Crystal	Space group	System	Functional	Remark	Highest Γ-point phonon frequency [1/cm]
Mo3 S4 Se1 Te1	Cm	at 2 GPa	rVV10	without LO-TO splitting	418
Fe2 Mn1 Pt3	P2/m	-	PBEsol	not the ground state; without LO-TO splitting	252